Simulation summary

According to HSE06 ΔSCF on r2SCAN geometries, an In atom (with a share of the trapped electrons; neighbours O at 2.14, 2.23, 2.25 and 2.30 Å; nearest metal Ga at 2.77 Å; 2.23 Å from the defect) at an O vacancy holding one H (charge -1; as H on metal; the missing O was bonded to 3 Ga; nearest metals Ga at 1.6 Å, In at 2.2 Å, Ga at 2.3 Å, Ga at 2.9 Å and Ga at 3.4 Å) in amorphous In-Ga oxide (In:Ga = 1:2) (remark: not checked against measurements; a learned potential made the glass; metals trap two of the electrons, and in HSE06 such forms are almost never as stable as charge +1; without the cell's charged background, about 0.2 eV higher per unit of positive charge) has an In 3d core-level binding energy shift relative to the In average in the defect-free film of -0.56 eV.
At the LAK ΔSCF on r2SCAN geometries level, an In atom (neighbours O at 2.04, 2.04, 2.10, 2.20 and 2.59 Å; nearest metal Zn at 3.00 Å; 2.74 Å from the defect) at an O vacancy (charge +2; the missing O was bonded to 4 In; nearest metals In at 2.6 Å, In at 2.7 Å, In at 2.7 Å, In at 2.8 Å and Zn at 3.4 Å) in amorphous oxide of In and Zn in the atomic ratio 1:1 (remark: not checked against measurements; a learned potential made the glass; includes a lasting rearrangement of the glass; without the cell's charged background, about 0.2 eV higher per unit of positive charge) shows an In 3d core-level binding energy shift relative to the In average in the defect-free film of 0.49 eV.
According to r2SCAN ΔSCF, an In atom (neighbours O at 2.04, 2.12, 2.15, 2.17 and 2.19 Å; nearest metal Ga at 3.06 Å) in amorphous In-Ga-Zn oxide (In:Ga:Zn = 1:2:1) (defect-free, quenched sample 8) (remark: not checked against measurements; a learned potential made the glass) has an In 3d core-level binding energy shift relative to the In average in the defect-free film of 0.40 eV.
According to LAK ΔSCF on r2SCAN geometries, an In atom (with a share of the trapped electrons; neighbours O at 2.02, 2.06, 2.13 and 2.14 Å; nearest metal In at 3.05 Å; 3.73 Å from the defect) at an O vacancy (charge 0; the missing O was bonded to 3 In and 1 Zn; nearest metals In at 1.6 Å, Zn at 1.8 Å, In at 2.0 Å, In at 2.9 Å and In at 3.7 Å) in amorphous oxide of In and Zn in the atomic ratio 2:1 (remark: not checked against measurements; a learned potential made the glass; includes a lasting rearrangement of the glass) has an In 3d core-level binding energy shift relative to the In average in the defect-free film of 0.21 eV.